Simulation summary

[DFT (PBE)] Ge3C (P63mc): atomic volume = 17.9 Å³ per atom